At the r2SCAN+rVV10 level, bis(cyclopentadienyl)ruthenium adsorbed on a full inhibitor layer of acetic acid (bound by AcOH → C2H3O2* + ½ H2; 6.7 per nm²), less one molecule per cell, on bare Cu(111) (1.48 nm² cell) shows a smallest separation between an Ru atom of the molecule and an H atom of an inhibitor of 3.10 Å, a height of the precursor Ru atom above the topmost heavy atom of the undisturbed layer of 2.6 Å and a net molecular charge in the adsorbed state (Bader partitioning) of 0.02 e.